Calculated properties

SevenNet-l3i5 (machine-learned potential) run on AlIn3P2As2 (#160), point defect Al(As) (q = 0) (next to 1 Al and 3 In), pure-element reservoirs, 32-atom supercell finished: formation energy = 2.08 eV
PBE run on YCI, point defect Va(C) (q = 0) in a sheet, pure-element reservoirs, 24-atom supercell (remark: doubtful: it includes the strain energy of another functional's geometry) finished: formation energy = 0.34 eV
r2SCAN+D3(BJ)+SOC run on Sb2SSeI2 (#11), point defect Se(S) (q = 0), pure-element reservoirs, 24-atom supercell (remark: doubtful: it includes the strain energy of another functional's geometry) finished: formation energy = 0.21 eV
MACE-MPA-0 (machine-learned potential) run on Mo3WS4Se4 (#6), point defect Va(Se) (q = 0) (site 4 of 4), pure-element reservoirs, 24-atom supercell (remark: doubtful: it includes the strain energy of another functional's geometry) finished: formation energy = 2.13 eV
SevenNet-l3i5+D3(BJ) (machine-learned potential) run on Ga6PAs5 (#156), point defect P(As) (q = 0) (site 1 of 5), pure-element reservoirs, 36-atom supercell finished: formation energy = -0.18 eV
MACE-MPA-0 (machine-learned potential) run on Al5Ga2 (#166), point defect Ga(i) (q = 0), 28-atom host supercell, Ga-rich regime finished: formation energy = 1.64 eV
PET-OMat-S+D3(BJ) (machine-learned potential) run on Zn2SnGeO6 (R3), neutral Ge-on-Zn antisite (site 2 of 2), 40-atom cell, from the pure elements finished: formation energy = 1.91 eV
r2SCAN run on W2Ta2CN (#10), point defect Ta(i) (q = 0), pure-element reservoirs, 24-atom supercell (remark: doubtful: it includes the strain energy of another functional's geometry) finished: formation energy = 10.04 eV
SevenNet-0 (machine-learned potential) run on PdPtSi (#119), point defect Si(Pt) (q = 0), (001) biaxial strain ε = +3%, 24-atom cell, relative to the pure elements finished: formation energy = 1.18 eV
PBE run on ordered Ge0.1875Si0.8125 (#8), point defect Va(Si) (q = 0) (site 12 of 13), 32-atom host supercell, Ge-rich regime (remark: doubtful: it includes the strain energy of another functional's geometry) finished: formation energy = 2.85 eV
PBE run on ZnHg2S3 (#156), point defect Va(Zn) (q = 0), pure-element reservoirs, 24-atom supercell finished: formation energy = 3.34 eV
rev-vdW-DF2 run on SnBr2 (Pnma), neutral Sn vacancy, 24-atom cell, Br-rich finished: formation energy = -0.25 eV
SevenNet-0 (machine-learned potential) run on In5Al2N7 (C2), neutral In vacancy (site 1 of 3), 28-atom cell, from the pure elements finished: formation energy = 5.92 eV
PBEsol run on Al7Ni (#2), point defect Va(Ni) (q = 0), 32-atom host supercell, Al-rich regime finished: formation energy = 0.70 eV
r2SCAN run on L12 Au3Pt (#221), point defect Au(i) (q = 0), 32-atom host supercell, Pt-rich regime (remark: doubtful) finished: formation energy = 3.81 eV
vdW-DF-C09 run on AlIn2P3 (#156), point defect P(Al) (q = 0), pure-element reservoirs, 24-atom supercell finished: formation energy = 2.61 eV
PBEsol run on GaInCu2O4 (#164), point defect Va(O) (q = 0) (next to 1 Cu), pure-element reservoirs, 32-atom supercell finished: formation energy = 3.82 eV
PBE run on ZnCd3S2Se2 (#1), point defect Va(Zn) (q = 0), pure-element reservoirs, 32-atom supercell finished: formation energy = 3.51 eV
LDA run on SnPbSe2 (#166), point defect Li(i) (q = 0), pure-element reservoirs, 28-atom supercell (remark: doubtful) finished: formation energy = -0.57 eV
PBEsol run on tetragonal WSi2 (I4/mmm), neutral Si vacancy, 27-atom cell, W-rich finished: formation energy = 2.19 eV
MACE-MPA-0+D3(BJ) (machine-learned potential) run on ordered Hf0.5Ti0.5Cl4 (#3), point defect Va(Cl) (q = 0) (site 4 of 4), pure-element reservoirs, 30-atom supercell finished: formation energy = 2.71 eV
PET-MAD-S 1.6 (machine-learned potential) run on SnInTa6 (#200), point defect Va(In) (q = 0), pure-element reservoirs, 32-atom supercell finished: formation energy = 3.82 eV
PBE run on ordered Si0.375Ge0.625 (#111), point defect Va(Si) (q = 0) (site 1 of 2), 32-atom supercell at -1% equibiaxial strain parallel to (001), Si-rich growth conditions finished: formation energy = 2.52 eV
MACE-MPA-0 (machine-learned potential) run on MoW3S7Se (#156), point defect Va(W) (q = 0) (site 3 of 3), pure-element reservoirs, 48-atom supercell (remark: doubtful: it includes the strain energy of another functional's geometry) finished: formation energy = 4.40 eV
PBEsol run on CsOs2O6 (I41/amd), neutral Os interstitial, 36-atom cell, from the pure elements finished: formation energy = 3.86 eV
SevenNet-0 (machine-learned potential) run on Ga2In2N3As (#6), point defect Va(N) (q = 0) (site 3 of 3), pure-element reservoirs, 32-atom supercell finished: formation energy = 0.78 eV
PBE run on CrLaAsS (#129), point defect Va(La) (q = 0), pure-element reservoirs, 32-atom supercell (remark: doubtful: it includes the strain energy of another functional's geometry) finished: formation energy = 6.02 eV
MACE-MPA-0 (machine-learned potential) run on Zr2HfBa3O9 (#10), point defect Va(O) (q = 0) (site 1 of 4), pure-element reservoirs, 30-atom supercell finished: formation energy = 6.43 eV
r2SCAN+D3(BJ) run on cadmium(II) chloride (#166), point defect Va(Cl) (q = 0), 48-atom host supercell, Cd-rich regime finished: formation energy = 1.82 eV
PBEsol run on Mg2AsBr (R3m), neutral Mg vacancy (3-fold site), 28-atom cell, from the pure elements finished: formation energy = 3.11 eV
PBEsol run on V2MoRu (Fm-3m), neutral Ru vacancy, 32-atom cell, from the pure elements finished: formation energy = 3.78 eV
r2SCAN run on ZnAl3C3 (R3m), neutral Zn vacancy, 28-atom cell, from the pure elements finished: formation energy = 3.06 eV